Computed values

monoclinic Ca3MgZn2N2Sb2 (space group Pm) (on the lattice of Ca3MgZn2N2As2) was studied in PBEsol, where its reflectance at 589 nm equals 39.62 %, its index of refraction at 589 nm equals 4.244, its Im(ñ) at 589 nm equals 0.785, its index of refraction at 193 nm equals 1.327 and its Im(ñ) at 193 nm equals 2.003. orthorhombic RhCu2Al4 (space group Cmmm) (+2% biaxial strain in the (001) plane) was studied in r2SCAN, where its mean atomic volume equals 14.6 Å³ per atom. Within r2SCAN+D3(BJ), orthorhombic AuCoCl3 (space group Cmc21) (on the lattice of AgCoCl3) is found to have a reciprocal of the direction-averaged inverse hole effective mass of 3.612 mₑ and a maximum atom-resolved spin moment of 2.556 μ_B. Within r2SCAN, CuGaO2 (space group Fdd2) is found to have a calculated E_gap of 0.00 eV. Experimentally, CuGaO2 (phase not stated) has an optical gap of 3.6 eV (direct absorption edge, at F and L points). orthorhombic Ta3MnIr4 (space group Cmmm) was studied in PET-OMat-S (machine-learned potential) (remark: without LO-TO splitting), where its highest phonon wavenumber at q = 0 (without LO–TO splitting) equals 216 cm^-1. monoclinic Rb2Ga2As2O (space group C2/m) (on the lattice of Rb2In2As2O) was studied in LAK, where its calculated direct band gap equals 0.796 eV. Within MACE-MPA-0 (machine-learned potential), moganite (SiO2) (space group C2/c) (+1.6% biaxial strain in the (010) plane, other dimensions held) is found to have a strain energy of 2.766 meV/atom and a half-trace of the in-plane stress tensor (compression negative) of 2.283 GPa. Within PBEsol, orthorhombic LaRu2Si (space group Cmcm) is found to have a mean atomic volume of 18.5 Å³ per atom. bcc Ag (+2.4% uniaxial strain along [001]) was studied in r2SCAN (remark: doubtful), where its strain energy equals -2.860 meV/atom. Fr2AgF6 (space group Fm-3m) was studied in mBEEF (remark: doubtful: the average over energy may be far from the value at the Fermi level itself, and can even change the other way), where its density of states N(E) averaged over approximately EF ± 0.2 eV equals 1.135 states/eV per atom. triclinic C11H13ClN2O (space group P-1) (+1.5% uniaxial strain along [100], other dimensions held) was studied in rVV10 (remark: doubtful: the cell isn't fully relaxed), where its calculated direct band gap equals 3.017 eV. Within MS-B86bl, hexagonal Zr4GeCdC2 (space group P-6m2) is found to have a mean atomic volume of 17.5 Å³ per atom.